Computed values

When Al substituting for Ni at the asymmetric 52.2° grain boundary (3 -4 0)/(2 -11 10) (Σ75) in CsCl-type NiAl (lowest arrangement found, 3.25 antisite atoms per nm²) is calculated with PBEsol (remark: not checked against measurements), the segregation energy from a substitutional site in bulk NiAl (negative if bound) (mean per antisite atom) is -1.37 eV.